DFT results

bimolecular gas-phase exchange MoOF4 + Al(C2H5)3 → MoO(C2H5)F3 + Al(C2H5)2F by transition-state theory with Eckart tunneling on PW6B95-D3(BJ)//ωB97X-D3(BJ) (remark: not checked against measurements; overstated, as the saddle lies below the reactants) → log10 of the high-pressure-limit rate constant (cm³ molecule⁻¹ s⁻¹) at 100 °C -9.6, log10 of the high-pressure-limit rate constant (cm³ molecule⁻¹ s⁻¹) at 200 °C -9.6, log10 of the high-pressure-limit rate constant (cm³ molecule⁻¹ s⁻¹) at 300 °C -9.8, log10 of the high-pressure-limit rate constant (cm³ molecule⁻¹ s⁻¹) at 400 °C -10.3
added silver atom in amorphous silicon oxycarbide with 9% C and no H, q = -1 e, Fermi level in mid-gap, arithmetic mean over the global-minimum sites of the cells by DD-PBE0 on r2SCAN geometries (remark: not checked against measurements; the glass is a bond-switching model) → solution energy relative to a free Ag atom 0.73 eV
corundum (Al2O3), zirconium atom occupying an aluminum lattice site adjacent to a carbon atom occupying an oxygen lattice site, charge 0, spin 1/2, about C1 symmetry, nucleus: O with 4 Al at 1.86 to 1.97 Å, 2.63 Å from the atom with the most spin by PBEsol on HSE06 geometries → isotropic hyperfine parameter a for ¹⁷O -19.7 MHz, anisotropic ¹⁷O hyperfine coupling constant b (A∥ = a + 2b) -5.60 MHz, ¹⁷O C_Q 2.01 MHz, N↑ − N↓ in the atom's Voronoi cell 0.037 electrons
TaC (Fm-3m), vacancy-mediated migration of potassium, replacing tantalum, with a tantalum-site vacancy as its partner by PBEsol on r2SCAN geometries (remark: not checked against measurements; activation energies built on it missed their lab check) → barrier to long-range 3D migration 5.54 eV, energy of the highest solute–vacancy exchange transition state above the lowest-energy solute–vacancy pair 3.10 eV
LaAlO3 (amorphous), one H2O molecule by r2SCAN on r2SCAN+rVV10 geometries (remark: not checked against measurements; a learned potential made the glass; for the intact gas, which may also react with the glass; in some cells a lower site may be missing, or a structure isn't fully relaxed) → solution energy E_sol at the lowest-energy site (gas-phase reference, negative = bound, median over 5 simulation cells) -0.81 eV
porous carbon-doped oxide (SiCOH) with a methyl-to-silicon ratio of 2:3 (Si27C18O45H54 supercell), reaction Si-CH3 + CH3OH → Si-OCH3 + CH4 of one molecule with one Si-CH3 bond, at one 1.85 Å bond picked for a low product, with the attacked Si bonded to 3 O and 1 C, and the leaving C to 3 H and 1 Si at angles of 111°, 111° and 112° to the bond, at the transition state by r2SCAN+rVV10 (remark: the glass is a bond-switching model) → Bader atomic charge Q of the attacked silicon centre 3.19 e, Bader charge on the leaving C atom -0.61 e, Bader charge of the oxygen from the molecule -1.29 e, net Bader charge on the transferring H 0.40 e
the reaction AlH(CH3)2* → AlH(CH3)* + CH3* on Al-terminated Al3Ta(110) precovered with 5.7 I per nm², 1.4 nm² cell by rev-vdW-DF2 (remark: this method missed its lab check on clean surfaces' barriers; an adsorbed state may be short-lived; the layer rearranges into a higher form than its reference, and a lower one may exist; only an estimate, as no saddle converged; further bonds break past the saddle) → transition-state energy relative to the adsorbed reactant 0.27 eV
AlN(0001) slab with its topmost Al atoms present as 75% Al–NH2 and 25% Al–NH3, band of the Al-N stretch of NH2 bonded to Al (mixed with the motion of the slab's own bonds; the higher in wavenumber of 2 such; one mode per cell), A_cell = 1.0 nm² by r2SCAN+rVV10 (remark: the slab has an unscreened polarization field; less sure, as it couples to atoms that were held) → relative contribution of the named vibration to the band 64 %
amorphous InZnO_x (In/Zn = 2/1), Zn atom (bonded to 4 O; 3.63 Å from the defect) at interstitial H (charge -1; as H on metal; nearest metals In at 1.8 Å, In at 1.9 Å, Zn at 2.9 Å, In at 3.0 Å and In at 3.2 Å) by HSE06 on r2SCAN geometries (remark: such values missed their lab check; a learned potential made the glass; usually not the lowest form at this charge) → ⁶⁷Zn quadrupole coupling constant (C_Q) 19.8 MHz
TiSi2O6 (amorphous), one NO molecule by r2SCAN on r2SCAN+rVV10 geometries (remark: not checked against measurements; a learned potential made the glass; the search can miss sites where the gas takes an electron or reacts; in some cells the top is approximate, as no saddle converged) → median E_a for permeation (highest transition state on the easiest route through the glass vs. the free gas, n = 5 cells) 0.95 eV
clean Mo(110), Ti atom (bonded to 4 F, and to Mo of the surface) of intact adsorbed TiF4, 0.89 nm⁻² coverage by RPBE ΔSCF on r2SCAN+rVV10 geometries (remark: its lab check passed, but had no case like this; its calibration, in a metal, may not carry over; less sure for a transition metal in a compound) → Ti 2p3/2 core-level binding energy relative to E_F (calibrated against one experimental peak) 455.39 eV
the gas-phase reaction Al(CH3)Cl2 → Al(CH3)Cl + Cl by a collision-limit estimate on PBE0-D3(BJ) with Lindemann falloff (remark: not checked against measurements) → lg(k_upper / s⁻¹) at 300 °C, 100 Pa of N2 -27.3
gas-phase ligand-exchange TS for HfF4 + BCl3 → HfClF3 + BCl2F, S = 0 pathway, step 1 of 2 by ωB97X-D3(BJ) → absolute value of the imaginary frequency 153 cm^-1, total Hirshfeld charge of the reactant 1 fragment -0.10 e
initially bare a-InGaZnO4 with 3.4 HCl adsorbed per nm², A = 1.16 nm² per surface cell by r2SCAN+rVV10 (remark: a rebuilt layer, which a real surface needn't reach; one patch of a glass that a learned potential made) → initial-state mean Bader charge of the surface indium atoms that go on to bond 1 added Cl 1.84 e, post-modification mean Bader charge of surface In bound to 1 added Cl 1.92 e, pre-modification average In–O back-bond distance (bonds that remain unbroken) at surface In sites that bind 1 added Cl 2.086 Å, avg. In-O back bond length, modified surface, intact bonds, surface In with 1 added Cl 2.135 Å
hydroxyl-terminated wurtzite ZnO(0001) with bridging OH at a surface density of 5.6 nm⁻², Sn atom (in C2H7OSn; bonded to O and 2 C, and to O of the surface) of the adsorbed product of the step O-SnMe3* + H2O → O-SnMe2(OH)* + CH4 (earlier: SnMe4 binds at O-H and loses Me as CH4), 0.92 nm⁻² coverage by PBEsol ΔSCF on r2SCAN+rVV10 geometries (remark: not checked against measurements; the slab has an unscreened polarization field; the product may have lower forms) → core-level Sn 3d5/2 binding-energy shift (relative to Sn bonded to 4 C in gaseous SnMe4) -1.38 eV
Ge, nitrogen substitutional adjacent to a carbon substitutional, at the measured lattice, charge -2, spin 1/2, about C1 symmetry, nucleus: Ge with 4 Ge at 2.45 to 2.48 Å, 4.32 Å from the atom with the most spin by r2SCAN on HSE06 geometries (remark: probably depends on the cell's size; the isotropic part lacks core polarization) → ⁷³Ge isotropic HF parameter a -8.64 MHz, uniaxial part (A∥ − A_iso)/2 of the Ge-73 hyperfine tensor -2.17 MHz